DFT results

gas-phase dissociation Hf(SiCl3)(NMe2)3 → Hf(SiCl3)(NMe2)2 + NMe2; B2GP-PLYP-D3(BJ)//ωB97X-D3(BJ) (remark: not checked against measurements); bond dissociation energy at 0 K 4.64 eV
α-molybdenum(IV) telluride, platinum dopant on a molybdenum site; DD-RSH-CAM; distance from the Pt atom to its nearest neighbour, Te (charge -2) 2.59 Å; displacement of the Pt atom from the lattice site (charge -2) 0.79 Å
amorphous ternary oxide containing indium and zinc in a mole ratio of 5 to 1, O atom (bonded to 3 In and 1 Zn; 2.87 Å from the defect) at interstitial H (charge -1; as a hydroxyl; nearest metals Zn at 2.4 Å, In at 2.6 Å, In at 2.6 Å, In at 2.7 Å and In at 2.9 Å); HSE06 on r²SCAN geometries (remark: such values missed their lab check; a learned potential made the glass; metals trap two of the electrons, and in HSE06 such forms are almost never as stable as charge +1; includes a lasting rearrangement of the glass); quadrupole coupling C_Q of ¹⁷O -1.44 MHz
CpH adsorbed on Al/Cu-terminated θ-CuAl2(101); r²SCAN+rVV10//rev-vdW-DF2 (remark: the same calculation in rev-vdW-DF2 missed its lab check on binding energies); harmonic free energy of adsorption at 10 Pa (200 °C) 0.43 eV; harmonic free energy of adsorption at 10 Pa (300 °C) 0.70 eV; harmonic free energy of adsorption at 10 Pa (400 °C) 0.98 eV
interstitial Rh in amorphous TiO2, charge state q = +3, lowest-energy site per supercell, averaged over supercells; DFT (r2SCAN) (remark: a learned potential made the glass); Bader charge of Rh 1.40 e; net spin moment 0.0 μB
zincblende gallium monoarsenide (F-43m, no. 216), boron dopant on a gallium site paired with a gallium-on-arsenic antisite defect, charge -1, spin 1/2, about Cs symmetry, nucleus: Ga with 1 Ga at 2.43 Å and 3 As at 2.48 to 2.50 Å, 2.43 Å from the atom with the most spin; r²SCAN on HSE06 geometries; net spin on the atom (in its Voronoi cell) 0.003 electrons
OH on the Si-terminated (10-12) surface of TaSi2 precovered with 11.8 O/nm², 1.53 nm² of surface per periodic cell; RPBE//rev-vdW-DF2 (remark: the same calculation in rev-vdW-DF2 missed its lab check on clean surfaces; the surface itself rearranges; the layer rearranges into a lower form than its reference; the layer has a lower arrangement that the search missed); formation energy (against H2O(g) and H2(g)) -1.85 eV; change in adsorption energy from the clean surface (positive if weaker) -1.18 eV
4-atom rhenium cluster on the (100) surface of copper, no reaction with the surface; DFT-PBEsol (remark: the same calculation in r2SCAN+rVV10 missed its lab check; the heaped form may be barely stable, or a saddle); energy of the heaped or upright form less the flat-lying form 1.99 eV
Co in fcc Rh (at the Σ3 (111)[1-10] coherent twin STGB), substitutional at Rh site, 1.33 solute atoms/nm²; DFT-PBEsol; magnetic moment of the Co solute 1.75 μB
zinc-blende InP (F-43m), Mg on In's site next to O on P's site, charge 0, C3v symmetry, local vibrational mode: the 3rd highest of 4, shared by the defect's Mg and O, in a phonon gap; PBEsol at r²SCAN's lattice (remark: its lab check passed, but had no case like this); harmonic wavenumber (64-site cell, one k-point) 206 cm-1
surface reaction (CH3)3CNH2_ads → CH3C(CH2)(CH3)NH2_ads + H_ads on Mo(110) with 5.3 × 10¹⁴ cm⁻² of preadsorbed Br, 1.12 nm² of surface per periodic cell; harmonic transition-state theory on rev-vdW-DF2 (remark: this method missed its lab check on clean surfaces' barriers; the layer rearranges into a higher form than its reference, and a lower one may exist; may be too fast, as any rise to the separated fragments isn't counted); log10 of the forward rate constant in s⁻¹ (200 °C) 5.6; log10 of the forward rate constant in s⁻¹ (300 °C) 6.8; log10 of the forward rate constant in s⁻¹ (400 °C) 7.7
a-SnO2 with interstitial H, charge -1, H bonded to an O whose Sn neighbours lie at 2.09 and 2.13 Å, next O at 1.9 Å from the H; DFT (r2SCAN) (remark: a learned potential made the glass; this method's wavenumbers just missed their lab check); harmonic O-H stretch wavenumber 3601 cm-1; O-H bond length 0.974 Å; Bader charge of H 0.61 e
amorphous ternary oxide containing gallium and zinc in a mole ratio of 2 to 1, O atom (bonded to 2 Ga and 1 Zn; 2.76 Å from the defect) at an O vacancy with one H 2.2 Å away (charge -1; as H on metal; the missing O was bonded to 2 Ga and 1 Zn; the metals nearest to the vacant site are Ga at 1.2 Å, Zn at 1.9 Å, Ga at 2.4 Å, Ga at 2.7 Å and Zn at 3.1 Å); DFT (r2SCAN) (remark: not checked against measurements; a learned potential made the glass; metals trap two of the electrons; without the cell's charged background, about 0.2 eV higher per unit of positive charge; with the core hole its sign may differ); initial-state O 1s binding-energy shift (relative to its element's mean in the defect-free film) -0.03 eV; initial-state O 1s binding-energy shift (relative to the same atom without the defect) 0.38 eV
CdSe:I (wurtzite, P6₃mc) with I replacing 2.78% of the Se atoms (4.9×10²⁰ cm⁻³), neutral dopants in a periodic supercell, lattice constants fixed at the undoped r2SCAN+rVV10 values, without SOC; DFT (r2SCAN) (remark: not checked against measurements); number of free electrons per dopant 1
amorphous phase of In-Ga-Zn-O with 1:3:2 cation stoichiometry, O atom (bonded to 1 In, 1 Ga and 1 Zn at 1.86 to 2.08 Å), quenched structure 6, no defects; r²SCAN with semicore states (remark: such values missed their lab check; a learned potential made the glass); quadrupole coupling C_Q of ¹⁷O 6.60 MHz
α-cristobalite SiO2(101) slab with 4.9 single Si–OH groups per square nanometer of surface, reaction O-W(NtBu)2(NMe2)* + H2O2 → O-W(NtBu)2(OOH)* + HNMe2 (co-reactant's ligand exchange; following O-H* + W(NtBu)2(NMe2)2 → O-W(NtBu)2(NMe2)* + HNMe2; the grafted W is bonded to one O of the surface), calculated in a cell of 1.63 square nanometers; transition-state theory on RPBE//r²SCAN+rVV10 (remark: r2SCAN+rVV10 missed its lab check on barriers); log10 of the rate of crossing the barrier in s⁻¹ (from the gas at 1 Torr, per free site, 100 °C) -9.5; log10 of the rate of crossing the barrier in s⁻¹ (from the gas at 1 Torr, per free site, 200 °C) -7.5; log10 of the rate of crossing the barrier in s⁻¹ (from the gas at 1 Torr, per free site, 300 °C) -6.2; log10 of the rate of crossing the barrier in s⁻¹ (from the gas at 1 Torr, per free site, 400 °C) -5.3; log10 of the rate constant of crossing the barrier in s⁻¹ (from the adsorbed state, 100 °C) 0.5; log10 of the rate constant of crossing the barrier in s⁻¹ (from the adsorbed state, 200 °C) 2.8
aqueous-phase [Pd(C3H3O4)(H2O)3]+, square planar, singlet, ligand bound by 1 carboxyl O, protonated at carboxyl O; ligand, in any protonation state: malonate; B3LYP-D4/C-PCM with no outer waters; highest harmonic wavenumber 3771 cm-1
NiAl(110) bearing 4.3 Br per nm² on the terrace, etch step *NiBr + *Br → NiBr2(g) (the Ni is an adatom, and takes Br from the terrace), simulation cell with a 0.92 nm² cross-section parallel to the surface; r²SCAN+rVV10 (remark: the open-shell product is less sure); zero-point correction to the reaction energy (to the separated products) -0.03 eV
amorphous ternary oxide containing indium and gallium in a mole ratio of 1 to 2, O atom (bonded to 3 Ga; 3.36 Å from the defect) at interstitial H (charge -1; as a hydroxyl; nearest metals Ga at 2.4 Å, Ga at 2.5 Å, Ga at 2.7 Å, Ga at 2.8 Å and In at 3.2 Å); DFT (r2SCAN) (remark: such values missed their lab check; a learned potential made the glass; it may ionize in a larger cell; metals trap two of the electrons, and in HSE06 such forms are almost never as stable as charge +1); quadrupole coupling C_Q of ¹⁷O 4.87 MHz; field-gradient asymmetry η 0.62
a-InGaZnO4, reaction Zn-O + H2S → Zn-SH + H-O of one molecule with one Zn-O bond, at one 1.97 Å bond picked for a low transition state and for a low product, with the attacked Zn bonded to 4 O, and the leaving O to 2 Zn and 2 In at angles of 84°, 113° and 166° to the bond, with the molecule beside it, before it reacts; r²SCAN+rVV10 (remark: a learned potential made the glass; other bonds change too); distance from the attacked Zn to the leaving O 1.98 Å; distance from the attacked Zn to the molecule's S 3.05 Å; distance from the molecule's S to the transferred H 1.36 Å; distance from the leaving O to the transferred H 2.44 Å
wurtzite AlN (P63mc), Zr on Al's site next to interstitial H, charge 0, Cs symmetry, local vibrational mode: the 3rd highest of 3; PBEsol at r²SCAN's lattice; harmonic wavenumber 1240 cm-1
ordered Mg0.25Zn0.75Se (P-43m, no. 215), copper dopant on a zinc site, ordered alloy, chemical potentials referenced to the elemental phases; hybrid DFT (HSE06) (remark: not checked against measurements); formation energy with Fermi level in mid gap 1.47 eV; most stable charge with Fermi level in mid gap -1 e; formation energy with Fermi level at valence band top (charge 0) 1.91 eV; formation energy with Fermi level at valence band top (charge -1) 2.79 eV
Ge(111), with one H on each top Ge atom, band of the skeletal bend at Mo bonded to Cl, Ge and two O (one mode per cell) at the reacting site after the step Ge-H* + MoO2Cl2 → Ge-MoO2Cl* + HCl, 1.2 nm² cell; rev-vdW-DF2 (remark: not checked against measurements; the product may have lower forms); infrared intensity (per cell, field normal to the surface) 0.9 km/mol
bare HfO2(-111) (monoclinic), reaction SiH3(NSi2H6) → SiH3* + NSi2H6* (dissociative adsorption), calculated in a cell of 1.31 square nanometers; HSE06-D3(BJ)//r²SCAN+rVV10 (remark: not checked against measurements); adsorption energy before reaction (negative if bound) -2.07 eV; reaction energy (from the separated reactants to the product) -2.55 eV